Calculated properties

1. zinc blende Si0.5Ge0.5 [F-43m], phosphorus-for-germanium substitution adjacent to a hydrogen interstitial defect, an ordered alloy, charge 0, C3v symmetry, local vibrational mode: the highest of 4, mainly a stretch of Si-H: r²SCAN share of the mode's kinetic energy (on the defect's H) 0.97, share of the mode's kinetic energy (on a Si 1.54 Å from the defect's H) 0.03, angle of the motion from a ⟨111⟩ direction (for the defect's H) 0 degrees
2. 4H-SiC, nitrogen interstitial defect adjacent to a nitrogen interstitial defect, 4H polytype, charge 0, C1 symmetry, local vibrational mode: the highest of 5 found about its light atoms, shared by the defect's N and N: r²SCAN share of the mode's kinetic energy (on the defect's N with the shorter distance to its nearest C) 0.59, share of the mode's kinetic energy (on the defect's N with the longer distance to its nearest C) 0.19, share of the mode's kinetic energy (on a C 1.43 Å from the defect's N) 0.10, share of the mode's kinetic energy (on a Si 1.65 Å from the defect's N) 0.05, share of the mode's kinetic energy (on a C 1.46 Å from the defect's N) 0.04, share of the mode's kinetic energy (on a Si 1.66 Å from the defect's N) 0.02
3. InGaZnO4 [P2/m], aluminum-for-gallium substitution adjacent to a native oxygen interstitial, Ga and Zn ordered in rows, charge 0, Cs symmetry, local vibrational mode: the 2nd highest of 2, shared by the defect's O and Al: r²SCAN (remark: may lie within the host's longitudinal optical band) share of the mode's kinetic energy (on the defect's O) 0.44, share of the mode's kinetic energy (on the defect's Al) 0.21, share of the mode's kinetic energy (on an O 1.85 Å from the defect's Al) 0.07, share of the mode's kinetic energy (on an O 1.83 Å from the defect's Al) 0.02
4. beta-Si3N4, hafnium-for-silicon substitution adjacent to a magnesium-for-silicon substitution, charge -1, C1 but nearly Cs symmetry, local vibrational mode: the 2nd highest of 2, mostly of atoms other than the defect's Mg: r²SCAN share of the mode's kinetic energy (on an N 1.90 Å from the defect's Mg, the higher in share of 2 such) 0.47, share of the mode's kinetic energy (on an N 1.90 Å from the defect's Mg, the lower in share of 2 such) 0.28
5. sinoite (Si2N2O), phosphorus-for-silicon substitution adjacent to a hydrogen interstitial defect, charge 0, C1 symmetry, local vibrational mode: the 2nd highest of 4, a bend or wag of H across its bond to P: r²SCAN share of the mode's kinetic energy (on the defect's H) 0.93, share of the mode's kinetic energy (on an O 1.61 Å from the defect's P) 0.03
6. diamond cubic Si [Fd-3m], C on Si's site next to Sn on Si's site, charge 0, C3v symmetry, local vibrational mode: the highest of 2, 2-fold degenerate: r²SCAN share of the mode's kinetic energy (on the defect's C) 0.81, share of the mode's kinetic energy (on a Si 1.98 Å from the defect's C, the highest in share of 3 such) 0.06, share of the mode's kinetic energy (on a Si 1.98 Å from the defect's C, the 2nd highest in share of 3 such) 0.06, share of the mode's kinetic energy (on a Si 1.98 Å from the defect's C, the 3rd highest in share of 3 such) 0.06
7. baddeleyite-type HfO2, carbon-for-oxygen substitution adjacent to a carbon-for-oxygen substitution, charge -2, at a 4-fold site of O and a 3-fold site of O, C1 symmetry, local vibrational mode: the 2nd highest of 2: r²SCAN (remark: may lie within the host's longitudinal optical band) share of the mode's kinetic energy (on the other of the defect's two C) 0.38, share of the mode's kinetic energy (on one of the defect's two C) 0.32, share of the mode's kinetic energy (on a nearby O, the higher in share of 2 such) 0.08, share of the mode's kinetic energy (on a nearby O, the lower in share of 2 such) 0.06
8. alpha-Al2O3 [R-3c], hydrogen interstitial defect, charge -1, S6 symmetry, local vibrational mode: the 2nd highest of 2, a bend or wag of H across its bonds to Al and Al, 2-fold degenerate: r²SCAN share of the mode's kinetic energy (on the defect's H) 0.94
9. wurtzite GaN [P63mc], nitrogen vacancy adjacent to a hydrogen interstitial defect, charge 0, Cs symmetry, local vibrational mode: the 2nd highest of 3, a bend or wag of H across its bonds to Ga and Ga: r²SCAN share of the mode's kinetic energy (on the defect's H) 0.79, share of the mode's kinetic energy (on a nearby N, the higher in share of 2 such) 0.07, share of the mode's kinetic energy (on a nearby N, the lower in share of 2 such) 0.07, angle of the motion from the c axis (for the defect's H) 81 degrees
10. zircon-type HfSiO4, hydrogen interstitial defect adjacent to a hydrogen interstitial defect, charge -2, C2 symmetry, local vibrational mode: the 3rd highest of 4, shared by the defect's H and H: r²SCAN share of the mode's kinetic energy (on one of the defect's two H) 0.51, share of the mode's kinetic energy (on the other of the defect's two H) 0.45, angle of the motion from the c axis (for one of the defect's two H) 26 degrees
11. alpha-quartz SiO2, carbon-for-oxygen substitution adjacent to a hydrogen interstitial defect, charge 0, C1 symmetry, local vibrational mode: the highest of 2, mainly a stretch of C-H: r²SCAN share of the mode's kinetic energy (on the defect's H) 0.93, share of the mode's kinetic energy (on the defect's C) 0.07, angle of the motion from the c axis (for the defect's H) 75 degrees
12. β-Ga2O3 [C2/m], carbon-for-oxygen substitution adjacent to a native gallium interstitial, charge +1, at a 3-fold site of O and a 4-fold site of Ga, C1 but nearly Cs symmetry, local vibrational mode: the only one: r²SCAN share of the mode's kinetic energy (on the defect's C) 0.88, share of the mode's kinetic energy (on a Ga 1.82 Å from the defect's C) 0.05
13. C [Fd-3m], interstitial H, charge -1, D3d symmetry, local vibrational mode: the 2nd highest of 2, a bend or wag of H across its bonds to C and C, 2-fold degenerate: r²SCAN share of the mode's kinetic energy (on the defect's H) 0.83
14. zincite (ZnO), aluminum-for-zinc substitution adjacent to a nitrogen-for-oxygen substitution, charge 0, Cs symmetry, local vibrational mode: the 7th highest of 9, in a phonon gap: r²SCAN share of the mode's kinetic energy (on the defect's Al) 0.31, share of the mode's kinetic energy (on the defect's N) 0.09, share of the mode's kinetic energy (on an O 1.81 Å from the defect's Al, the highest in share of 3 such) 0.08, share of the mode's kinetic energy (on a Zn 1.95 Å from the defect's N) 0.07, share of the mode's kinetic energy (on a Zn 1.94 Å from the defect's N, the higher in share of 2 such) 0.07, share of the mode's kinetic energy (on an O 1.81 Å from the defect's Al, the 2nd highest in share of 3 such) 0.07
15. monoclinic ZrO2, nitrogen-for-oxygen substitution adjacent to a hydrogen interstitial defect, charge 0, at a 3-fold site of O, C1 symmetry, local vibrational mode: the highest of 2, mainly a stretch of N-H: r²SCAN share of the mode's kinetic energy (on the defect's H) 0.94, share of the mode's kinetic energy (on the defect's N) 0.06
16. 2H-WSe2, oxygen-for-selenium substitution, 2H polytype, at the measured lattice, charge 0, C3v symmetry, local vibrational mode: the highest of 3: r²SCAN share of the mode's kinetic energy (on the defect's O) 0.94, angle of the motion from the c axis (for the defect's O) 1 degrees